DFT results

| compound | symmetry | system | theory | result | observed |
|---|---|---|---|---|---|
| ordered Cd0.8Hg0.2S0.4Se0.6 | Cm | neutral native Se interstitial (Se_i), 30-atom cell, μ_i = μ_i(pure element) | r2SCAN | formation energy 1.51 eV | - |
| c-zirconium(IV) nitride | - | Rh replacing Zr (Rh_Zr), with 8.33% rhodium | optB86b-vdW | theoretical widest gap near the Fermi level 0.511 eV; theoretical gap between filled and empty levels 0.000 eV | undoped Zr3N4 (cubic Th3P4 type, I-43d): band gap 1.6 eV (direct; spectroscopy combined with theory, soft X-ray spectroscopy) |